K2 Pt1(3 1 1) surface (space group Fm-3m), film thickness 11.3 Å / HSE06 / average nearest-neighbor distance: 3.103 Å / film thickness measured between the outermost atomic centers: 10.05 Å / minimum atomic pair distance r_min: 2.924 Å
Al2 Ca1 Pt3 (space group P6/mmm), neutral Pt vacancy, calculated in a cell of 36 atoms / r2SCAN / mean density of states in a window of roughly ±0.4 eV centred on E_F: 0.294 states/eV per atom
Al5P2AsSb2 (space group Cm), neutral P vacancy (site 1 of 2), 30-atom cell / SCAN+rVV10 / calculated E_gap (HOMO-LUMO): 0.000 eV
Al2 Cu3 In3 Ni2 (space group Cm) / LDA (remark: doubtful: it includes the strain energy of another functional's geometry) / ΔH_mix relative to Ni2Cu3Al5 (Cm) and Ni2Cu3In5 (Cm): 27.96 meV/atom
Fe1 Ni2 O6 Ta1 (space group R3) / r2SCAN / highest spin magnetic moment among all atomic sites: 3.958 μ_B
laurite (RuS2), S-site N, sublattice concentration 1/16 / r2SCAN / substitution energy E_sub: 3.26 eV
Al2Ga4N2P3As (space group P1) / r2SCAN / ΔH_mix relative to Ga6N2P3As (Cm) and Al6N2P3As (Cm): 25.05 meV/atom
MgGa3 (space group Pm-3m), neutral Ga interstitial, 32-atom cell / r2SCAN-L (remark: doubtful) / mean density of states in a window of roughly ±0.4 eV centred on E_F: 0.370 states/eV per atom
Y6In2C (space group Fm-3m), (111) surface, 22.4 Å film / PBEsol / workfunction: 3.59 eV
orthorhombic LaTaO4, Ta-site Y, sublattice concentration 1/4 / r2SCAN / substitution energy E_sub: 3.22 eV
Fe3 Ta2 V1 (space group R-3m), neutral antisite Ta on the vanadium sublattice, calculated in a cell of 24 atoms / r2SCAN+rVV10 (remark: doubtful) / mean density of states in a window of roughly ±0.4 eV centred on E_F: 0.816 states/eV per atom / spin polarisation of the electronic states near the Fermi level: 13.01 % / net spin magnetic moment per cell: 21.89 μ_B / highest spin magnetic moment among all atomic sites: 2.248 μ_B
MgSc4Ag (space group P4/mmm), (101) surface, 12.6 Å film / r2SCAN-L / workfunction: 3.17 eV
Cu1 O4 S1 (space group P-42c), O-site Cl, sublattice concentration 1/16 / r2SCAN / mean density of states in a window of roughly ±0.4 eV centred on E_F: 0.149 states/eV per atom / spin polarisation of the electronic states near the Fermi level: -97.69 % / net spin magnetic moment per cell: 3 μ_B / highest spin magnetic moment among all atomic sites: 0.601 μ_B
Mg2 Ni1 O3 (space group P-3m1), neutral O vacancy (next to 3 Mg and 3 Ni), calculated in a cell of 54 atoms / BEEF-vdW / net spin magnetic moment per cell: 16 μ_B / highest spin magnetic moment among all atomic sites: 1.552 μ_B
Ge1 Ni2 Si1 Ti2 (space group Pmc2_1) / PBEsol / lowest q = 0 optical phonon frequency ν_opt (minus sign if imaginary): 134.0 cm^-1
USb2O6 (space group C2/m), sheet, 2 layers / HSE06+D3(BJ) (remark: doubtful) / conduction-band effective mass: 4.26 m_0